At the level of a mean-field microkinetic model on optB88-vdW//rev-vdW-DF2 (worse than guessing on published processes), the Rh(acac)3/purge/O₃/purge/H₂/purge recipe for thermal ALD of Rh on Rh(211) (doses: 10 Pa for 2 s then 100 Pa for 10 s then 100 Pa for 10 s, with 5 s purges, acac: acetylacetonate) (remark: this model missed its lab check; every site acts as a step edge in the model; the model has no sink for the precursor's carbon, so any that stays limits growth; saturation is unsure, as dense layers rebuild the surface; self-limited growth) shows a net Rh growth per cycle (100 °C) of 0.80 atoms/nm², a net Rh growth per cycle (200 °C) of 0.82 atoms/nm², a net Rh growth per cycle (300 °C) of 1.0 atoms/nm² and a net Rh growth per cycle (400 °C) of 0.92 atoms/nm².